Calculated properties

* VTeI (space group P21/m): HSEsol net moment 0.67 μB per atom
* Al2FeRu (space group Fm-3m), (110) surface plane, 4.1 Å slab: DFT-PBEsol net moment 0.70 μB per atom
* VTiNb2O8 (space group Cmmm): SCAN net moment 0.24 μB per atom
* MnB4 (space group Pnnm), (010) surface plane, 10.7 Å slab: DFT-r2SCAN (remark: doubtful) net moment 0.22 μB per atom